{"formula": "antipolar orthorhombic (Pbca) HfO2 with La on 3.12% of the cation sites, Gd on 3.12% of the cation sites and compensating vacancies on 1.56% of the O sites", "case": "stress-free, one quasi-random Hf30LaGdO63 cell", "xc": "PBEsol", "remark": "not checked against measurements", "E − E_Pca2_1 [meV per formula unit]": -14.7}